{"formula": "amorphous SiBCN with 8% H (modelled as Si28B24N54C8H10)", "case": "reaction Si-C + H2O → Si-OH + H-C of one molecule with one Si-C bond, at one 1.82 Å bond picked for a low transition state, with the attacked Si bonded to 3 N and 1 C, and the leaving C to 1 B and 2 Si at angles of 106° and 133° to the bond", "xc": "PBE0-D3(BJ) on r²SCAN+rVV10 geometries", "remark": "not checked against measurements; the glass is a bond-switching model; other bonds change too; this glass's gap and easiest reactions may be those of defects; counted from a lower form of the glass", "energy of the molecule beside the bond before it reacts (relative to the free gas and the empty glass) [eV]": -0.65}
{"formula": "hydroxylated bixbyite In2O3(111) surface with 3.4 bridging OH/nm²", "case": "band of the bend of OH bonded to Hf and In (the lower in wavenumber of 2 such; one mode per cell) at the reacting site after the step O-H* + HfCl4 → O-HfCl3* + HCl, cell area 1.8 nm²", "xc": "PBEsol", "remark": "not checked against measurements; the product may have lower forms", "infrared intensity (per cell, field normal to the surface) [km/mol]": 0.2}
{"formula": "3L WSe2 (AbA/BcB/AbA)", "case": "stacking listed bottom to top, anions in uppercase, under an out-of-plane electric field D/ε0, positive pointing up, fixed atomic positions", "xc": "HSE06 on r²SCAN+rVV10 geometries", "remark": "not checked against measurements", "calculated band gap at -2 V/nm [eV]": 1.545, "calculated band gap at 0 V/nm [eV]": 1.774, "calculated band gap at 2 V/nm [eV]": 1.546}
{"formula": "cyclopentadiene dehydrogenation (C5H6* → C5H5* + H*) on Al/Rh-terminated RhAl(110)", "xc": "rev-vdW-DF2", "remark": "not checked against measurements", "reaction energy (each species adsorbed separately) [eV]": 0.06}